Calculated properties

formula & symmetry & theory & remark & result \\
\hline
PbSr3Se & Pm-3m, No. 221 & r2SCAN+rVV10 & - & net magnetic moment 0.00 μB/atom \\
Ag2TeBr6 & P-31m, No. 162 & r2SCAN+rVV10, averaged at 300 K & - & mean hole mass 3.19 mₑ \\
ScRbO2 & R-3m, No. 166 & r²SCAN & - & net magnetic moment 0.00 μB/atom \\
SnAl2CdP4 & I-42m, No. 121 & r²SCAN & - & density 3.72 g/cm³; cohesive energy 3.58 eV/atom \\
Y2PI2 & P-3m1, No. 164 & r²SCAN & - & phonon-limited resistivity at 300 K along the best direction 24.77 μΩ cm; ratio of the highest to the lowest resistivity by direction 52.89; phonon-limited resistivity at 77 K by Ziman's formula in r2SCAN 5.80 μΩ cm; rise of the phonon-limited resistivity with temperature at 300 K in r2SCAN 0.37 % per K; Drude lifetime of the electrons at 300 K in r2SCAN 14.5 fs; plasma energy in r2SCAN 3.03 eV \\
TiH3 & Pm-3n, No. 223 & r²SCAN & - & density 3.71 g/cm³; energy above competing phases 177 meV/atom; states at Fermi level 0.28 per eV per atom \\
SnHfS3 & Pnma, No. 62 & r²SCAN & - & computed band gap 1.42 eV \\
Ga2HgAg2Te5 & Cm, No. 8 & HSE06 with spin-orbit coupling & - & Rashba coefficient of the conduction edge in HSE06 0.75 eV Å; share of the conduction edge's spins on one axis in HSE06 87 %; overall share of the conduction edge's spins on one axis in HSE06 87 %; valley splitting of the valence edge in HSE06 0.000 meV; excess of the least direct gap over the band gap with spin-orbit coupling in HSE06 0.00 eV \\
ScBiO3 & R3m, No. 160 & r²SCAN & - & net magnetic moment 0.00 μB/atom \\
GaSeCl & Pnnm, No. 58 & r2SCAN+D4 & - & formation energy -1.03 eV/atom \\
Ca2Hg2Po & P-3m1 & r²SCAN & - & net magnetic moment 0.00 μB/atom \\
Cu2Y3Si4 & P-62m, No. 189 & r2SCAN, for the best-conducting or the mean polarisation & above a zero of ε1 at 0.99 eV that is too damped to count & energy of the lowest plasmon for the best-conducting or the mean polarisation 15.53 eV \\